- Co migration in bulk Cu: DFT (PBEsol) (remark: the same calculation in r2SCAN missed its lab check) relative stability of substitutional Co (energy above the lowest-energy Co state there) 0.00 eV, energy of substitutional Co paired with an Cu-site vacancy, relative to the lowest-energy Co state there 1.25 eV